Simulation summary

BaMgSb [P4/nmm] by DFT (r2SCAN) => shear elastic modulus 20 GPa, Young's modulus E 49 GPa
KHf2S4 [P21/m] by DFT (PBEsol) => bulk elastic modulus 40 GPa